Computed values

Q: What does r2SCAN give for trigonal CaAgAu2Zn2 in P-3m1?
A: The wavelength of the reflectance dip is 720 nm and the R at the reflectance dip is 70 %.

Q: What does r2SCAN give for hexagonal LaIr3Sn2 in P6/mmm?
A: The wavelength of the reflectance dip is 480 nm and the R at the reflectance dip is 37 %.

Q: What does r2SCAN give for Mg6Ir in Cmcm?
A: The wavelength of the reflectance dip is 530 nm and the R at the reflectance dip is 63 %.

Q: What does r2SCAN give for tetragonal Sr2InGa in P4/mmm?
A: The wavelength of the reflectance dip is 560 nm and the R at the reflectance dip is 51 %.

Task: estimate the r2SCAN result for tetragonal CuAgZn2 in I-4m2.
Answer: wavelength of the reflectance dip 430 nm and R at the reflectance dip 60 %

Q: What does r2SCAN give for tetragonal Sc4NiAu3 in P4/mmm?
A: The wavelength of the reflectance dip is 500 nm and the R at the reflectance dip is 29 %.

Task: estimate the r2SCAN result for tetragonal Ca2TaPt4Ga3 in P-4m2.
Answer: wavelength of the reflectance dip 740 nm and R at the reflectance dip 54 %

Task: estimate the r2SCAN result for monoclinic Mg2HfNbN4 in P2/m.
Answer: wavelength of the reflectance dip 690 nm and R at the reflectance dip 8 %

Task: estimate the r2SCAN result for tetragonal Mg2Cu6As5 in I4/mmm.
Answer: wavelength of the reflectance dip 410 nm and R at the reflectance dip 41 %

Task: estimate the r2SCAN result for orthorhombic CaPdAs in Pnma.
Answer: wavelength of the reflectance dip 630 nm and R at the reflectance dip 18 %

Task: estimate the r2SCAN result for cubic SrPd4Si12 in Im-3.
Answer: wavelength of the reflectance dip 680 nm and R at the reflectance dip 51 %

Q: What does r2SCAN give for ScZrS3 in P-6c2?
A: The wavelength of the reflectance dip is 670 nm and the R at the reflectance dip is 18 %.

Task: estimate the r2SCAN result for LaNiCuAl2 in P4/nmm.
Answer: wavelength of the reflectance dip 480 nm and R at the reflectance dip 48 %

Task: estimate the r2SCAN result for orthorhombic SrNiIn in Pnma.
Answer: wavelength of the reflectance dip 410 nm and R at the reflectance dip 44 %

Q: What does r2SCAN give for LaMg2Al2 in I4/mmm?
A: The wavelength of the reflectance dip is 490 nm and the R at the reflectance dip is 55 %.

Task: estimate the r2SCAN result for cubic MgCuAgZn in F-43m.
Answer: wavelength of the reflectance dip 530 nm and R at the reflectance dip 35 %